rhombohedral NiPt3Se8 (space group R-3m) / r2SCAN+rVV10 / unit-cell edge length a: 7.296 angstrom / lattice constant c: 17.08 angstrom